rev-vdW-DF2 gives Al substituting for one Si atom in the outermost atomic layer of Si-terminated PtSi(011) (c > a > b cell setting) (remark: this method missed its lab check on pure metals) a substitutional energy of Al at the Si site (μ_Al and μ_Si from the pure solids) of -0.50 eV and an energy change on moving the impurity to this site from an equivalent site 5.1 Å below the surface of 0.34 eV.

BEEF-vdW on rescaled rev-vdW-DF2 geometries predicts that a substitutional Ru impurity at a lattice site 3.7 Å beneath the (110) surface of Cu (remark: the same calculation in rev-vdW-DF2 missed its lab check on pure metals) has a substitutional energy of Ru at the Cu site (μ_Ru and μ_Cu from the pure solids) of 0.86 eV.

RPBE on rescaled rev-vdW-DF2 geometries predicts that Hf in place of one Ru atom 0.8 Å below the stepped Ru(10-15) surface (remark: the same calculation in rev-vdW-DF2 missed its lab check on pure metals) has a substitutional energy of Hf at the Ru site (μ_Hf and μ_Ru from the pure solids) of -1.65 eV and an energy change on moving the impurity to this site from an equivalent site 3.9 Å below the surface of -0.79 eV.

BEEF-vdW on rescaled rev-vdW-DF2 geometries gives Pt in place of one Si atom 2.1 Å below the Ru/Si-terminated CsCl-type RuSi(110) surface (remark: the same calculation in rev-vdW-DF2 missed its lab check on pure metals) a substitutional energy of Pt at the Si site (μ_Pt and μ_Si from the pure solids) of 2.32 eV and an energy change on moving the impurity to this site from an equivalent site 4.2 Å below the surface of -0.24 eV.

PBEsol on r2SCAN geometries predicts that P_Ta in a-Ta4N5 (avg. over sites) (remark: not checked against measurements; a learned potential made the glass) has an E_f of the substitutional defect relative to bulk P and bulk Ta of 1.96 eV.

RPBE on rescaled rev-vdW-DF2 geometries predicts that Si in place of one Al atom 2.2 Å below the Al/Rh-terminated RhAl(110) surface (remark: the same calculation in rev-vdW-DF2 missed its lab check on pure metals) has a substitutional energy of Si at the Al site (μ_Si and μ_Al from the pure solids) of 0.50 eV and an energy change on moving the impurity to this site from an equivalent site 4.3 Å below the surface of -0.24 eV.

r2SCAN+rVV10 on rescaled rev-vdW-DF2 geometries gives substitutional Hf at the Si site 4.4 Å below the Co/Si-terminated CoSi(100) surface (remark: the same calculation in rev-vdW-DF2 missed its lab check on pure metals; the slab may have a lower magnetic state; the clean slab may be magnetic) a substitutional energy of Hf at the Si site (μ_Hf and μ_Si from the pure solids) of 1.25 eV.

rev-vdW-DF2 gives Ge in place of one Ir atom 4.4 Å below the Al/Ir-terminated IrAl(110) surface (remark: this method missed its lab check on pure metals) a substitutional energy of Ge at the Ir site (μ_Ge and μ_Ir from the pure solids) of 3.26 eV.

rev-vdW-DF2 predicts that magnesium incorporated at one Si lattice site 4.4 Å beneath the Si-terminated (111) surface of TiSi2 (C54) (a < b < c setting) (remark: this method missed its lab check on pure metals; the clean surface is partly reconstructed) has a substitutional energy of Mg at the Si site (μ_Mg and μ_Si from the pure solids) of 1.35 eV.

rev-vdW-DF2 predicts that the Ge_Ni defect 0.3 Å beneath the Ni/Si-terminated (111) surface of NiSi (c > a > b cell setting) (remark: this method missed its lab check on pure metals) has a ΔE for host + Ge(s) → host with Ge replacing one Ni + Ni(s, ferromagnetic) of 1.09 eV and an energy change on moving the impurity to this site from an equivalent site 4.0 Å below the surface of -1.86 eV.

rev-vdW-DF2 gives W in place of one Mo atom 4.1 Å below the Si-terminated Mo3Si(110) surface (remark: this method missed its lab check on pure metals) a substitutional energy of W at the Mo site (μ_W and μ_Mo from the pure solids) of 0.35 eV.

RPBE on rescaled rev-vdW-DF2 geometries predicts that a single In_Si defect 1.5 Å beneath the Si-terminated CoSi2(111) surface (remark: the same calculation in rev-vdW-DF2 missed its lab check on pure metals; the thin clean slab is slightly more stable with its upper planes slid; metastable, as the impurity lies lower away from the site) has a formation energy of substitutional In at the Si site relative to InH3(g) − 3/2 H2(g) and Si(s) of 0.55 eV and an energy change on moving the impurity to this site from an equivalent site 6.1 Å below the surface of 0.21 eV.